According to harmonic transition-state theory on RPBE//rev-vdW-DF2, the reaction Ru(EtCp)(dmpd)* → Ru(dmpd)* + (EtCp)* on Ru(10-15) precovered with 1.2 (EtCp) per nm² (1.69 nm² cell, dmpd: 2,4-dimethylpentadienyl) (remark: the barrier may be far too high, as the path may not begin at the reactant's lowest pose; the saddle is mainly another motion than the bond's breaking; may be too fast, as any rise to the separated fragments isn't counted) has a log10 of the forward rate constant in s⁻¹ at 200 °C of -6.8, a log10 of the forward rate constant in s⁻¹ at 300 °C of -3.6, a log10 of the forward rate constant in s⁻¹ at 400 °C of -1.4 and a log10 of the reactive sticking probability at 300 °C, assuming no blocking by the layer of -15.2.

At the harmonic transition-state theory on rev-vdW-DF2 level, the reaction MoCp(CO)2(NO)* → MoCp(CO)2* + NO* on Mo(110) precovered with 9.1 NH per nm² (cell cross-section 1.75 nm^2) (remark: this method missed its lab check on clean surfaces' barriers; the layer has a lower arrangement that the search missed; the layer rearranges into a higher form than its reference, and a lower one may exist; may be too fast, as any rise to the separated fragments isn't counted) shows a log10 of the forward rate constant in s⁻¹ at 200 °C of 3.6, a log10 of the forward rate constant in s⁻¹ at 300 °C of 5.3, a log10 of the forward rate constant in s⁻¹ at 400 °C of 6.4 and a log10 of the reactive sticking probability at 300 °C, assuming no blocking by the layer of 0.0.

According to harmonic transition-state theory on optB88-vdW//rev-vdW-DF2, on Rh(211), the step Rh(cyclo-CCHCHCHCH)(CH₂CHCHCH₂)(a) → Rh(CH₂CHCHCH₂)(a) + cyclo-CCHCHCHCH(a) (remark: the same calculation in rev-vdW-DF2 missed its lab check on barriers; an adsorbate's ring lies on the surface, and has nearly left its metal; no saddle, and the path may rise further) has a log10 of the forward rate constant in s⁻¹ at 200 °C of 7.2, a log10 of the forward rate constant in s⁻¹ at 300 °C of 8.2 and a log10 of the forward rate constant in s⁻¹ at 400 °C of 8.9.

At the harmonic transition-state theory on r²SCAN+rVV10//rev-vdW-DF2 level, conversion of surface-bound cyclo[C(O)CCH₂CHCCCH₂CH₂] to cyclo[C(O)CCHCHCCCH₂CH₂] by O adatoms, with OH* as co-product, on Ir(100) (remark: the same calculation in rev-vdW-DF2 missed its lab check on barriers) shows a 200 °C forward rate constant per site at unit coverages, log10(k/s⁻¹) of 0.2, a 300 °C forward rate constant per site at unit coverages, log10(k/s⁻¹) of 2.4, a 400 °C forward rate constant per site at unit coverages, log10(k/s⁻¹) of 4.0 and a lg(k_rev/s⁻¹) at 300 °C, site-normalised, unit coverages of 0.2.